Computed values

| compound | system | theory | remark | result |
|---|---|---|---|---|
| H at an interstitial site in the Σ9(114)[1-10] symmetric tilt grain boundary of bcc Mo | boundary area 0.21 nm² per hydrogen atom, laterally clamped tension normal to the boundary at 0 K, bicrystal with 36 sites, least width 4.5 Å, boundary spacing 14 Å, clean bicrystal length as gauge length, tension counted positive | DFT (r2SCAN) | - | σ_nn(ε = 0%) -1.5 GPa; σ_nn(ε = 3%) 8.9 GPa; σ_nn(ε = 6%) 17.4 GPa; σ_nn(ε = 9%) 23.7 GPa; σ_nn(ε = 12%) 27.7 GPa; σ_nn(ε = 13.5%) 27.8 GPa |
| Sb substituting for Cu at the Σ5 (210)[001] symmetric tilt grain boundary in fcc Cu | one Sb atom per 0.14 nm² of boundary, pulled along its normal at 0 K with the lateral lattice held, 30-site bicrystal 3.6 Å across at its narrowest with boundaries 12 Å apart, strain counted from the clean bicrystal's length, tension positive | DFT (PBEsol) | not fully relaxed | σ_nn(ε = 21%) 9.1 GPa |
| Ni substituting for W at the Σ7 (321)[-111] symmetric tilt grain boundary in bcc W | boundary area 0.38 nm² per nickel atom, laterally clamped tension normal to the boundary at 0 K, bicrystal with 60 sites, least width 5.5 Å, boundary spacing 13 Å, clean bicrystal length as gauge length, tension counted positive | DFT (PBEsol) | not fully relaxed | σ_nn(ε = 10.5%) 22.2 GPa; σ_nn(ε = 12%) 21.5 GPa |